Calculations on the gas-phase dissociative electron attachment e⁻ + Ta(NtBu)Br → Ta(NtBu)⁻ + Br with B2GP-PLYP-D3(BJ)//ωB97X-D3(BJ) (remark: not checked against measurements; a ground state's spin is unsure; spin-contaminated) yield a thermodynamic energy threshold E_thr at 0 K of 3.69 eV.
Calculations on the gas-phase dissociative electron attachment e⁻ + AlH2(iPr) → AlH(iPr)⁻ + H with ωB97M-V//ωB97X-D3(BJ) (remark: not checked against measurements) yield a thermodynamic energy threshold E_thr at 0 K of 2.54 eV.
With B2GP-PLYP-D3(BJ)//ωB97X-D3(BJ), we obtain for the gas-phase dissociative electron attachment e⁻ + CuF(dmap) → CuF⁻ + dmap (dmap: 1-dimethylamino-2-propoxo) (remark: not checked against measurements) a thermodynamic energy threshold E_thr at 0 K of 1.83 eV.
Calculations on the gas-phase ion-pair formation e⁻ + Mo(CF3)Cl5 → Mo(CF3)Cl4⁺ (rearranged) + Cl⁻ + e⁻ with B2GP-PLYP-D3(BJ)//ωB97X-D3(BJ) (remark: not checked against measurements) yield a thermodynamic energy threshold E_thr at 0 K of 6.79 eV.